Computed values

compound; case; functional; remark; initial-state ΔBE(O 1s) vs. the O mean in the defect-free film [eV]; initial-state ΔBE(O 1s) vs. the same atom without the defect [eV]
amorphous InGaZnO4 quenched at 270 K/ps; "O atom (neighbours Ga at 1.88 Å (which has 4 O), In at 2.18 Å (6 O), In at 2.26 Å (5 O), In at 2.29 Å (5 O); 2.72 Å from the defect) at an O vacancy (charge 0; the missing O was bonded to 2 In and 2 Zn; nearest metals Zn at 1.5 Å, Zn at 1.9 Å, In at 1.9 Å, In at 2.4 Å and Ga at 3.5 Å)"; DFT-r2SCAN; "not checked against measurements; a learned potential made the glass; with the core hole its sign may differ"; 0.25; 0.23